C7H10NO5P [P-1] by HSE06+D3(BJ) (remark: without LO-TO splitting) -> highest zone-center phonon 3265 cm-1
C17H10FN3O2 [P-1], at 1.5 GPa by PET-OMat-S+D3(BJ) (machine-learned potential) (remark: without LO-TO splitting) -> highest zone-center phonon 3252 cm-1
ScAl2Ga2N5 [Imm2] by r²SCAN (remark: without LO-TO splitting) -> highest zone-center phonon 802 cm-1
monoclinic Mn5Co3Ni6 [Cm] by PET-OMat-S (machine-learned potential) (remark: without LO-TO splitting) -> highest zone-center phonon 288 cm-1
orthorhombic TaRh5 [Cmmm] by PET-OMat-S (machine-learned potential) (remark: without LO-TO splitting) -> highest zone-center phonon 227 cm-1
rhombohedral NaAgC2N2 [R-3m] by GGA-PBEsol (remark: without LO-TO splitting) -> highest zone-center phonon 2205 cm-1
tetragonal Zr2HgAl [P4/mmm] by SOGGA (remark: without LO-TO splitting) -> highest zone-center phonon 313 cm-1
hexagonal Ir2PbGa2 [P63/mmc] by MACE-MPA-0 (machine-learned potential) (remark: without LO-TO splitting) -> highest zone-center phonon 176 cm-1